Formula	Space group	Method	Volume per atom [Å^3/atom]
PtIrSr2Si2	P-4m2, #115	DFT (PBEsol)	22.9